Calculated properties

crystal, space group, theory, result
Na3LiNp2Se6, C2/m, r²SCAN+rVV10, mean Bader basin volume V_Bader of Na 9.5 Å3; mean Bader basin volume V_Bader of Li 4.2 Å3; mean Bader basin volume V_Bader of Np 20.1 Å3; mean Bader basin volume V_Bader of Se 37.8 Å3
monoclinic RhPt2Bi4, C2/m, r2SCAN meta-GGA, closest Pt–Bi contact distance 2.77 angstrom; closest Rh–Bi contact distance 2.77 angstrom